When a freestanding anatase (I41/amd) TiO2 (101) slab with 6 cation layers (bare 2×1 supercell of 39 Å² with 1 Zn substituting for Ti and 1 O vacancy, dopants in cation layer 2 from the surface) is calculated with r2SCAN on r2SCAN+rVV10 geometries (remark: the same calculation in r2SCAN+rVV10 missed its lab check), the dopant segregation energy referenced to the mid-film site, negative when segregation is favored is -0.182 eV per Zn.
When a free-standing (101) film of 6 cation layers cut from tetragonal (P42/nmc) ZrO2 (indexed on a 3.6 × 3.6 × 5.2 Å cell, bare, doped with 1 Zn for Zr and 1 O vacancy per 45 Å² cell, dopants in the outermost cation layer) is calculated with r2SCAN+rVV10 (remark: this method missed its lab check; the doped film is only metastable; the doped film is only metastable with the dopants in the middle; includes a rearrangement of a face with the dopants in the middle), the dopant segregation energy referenced to the mid-film site, negative when segregation is favored is -1.338 eV per Zn.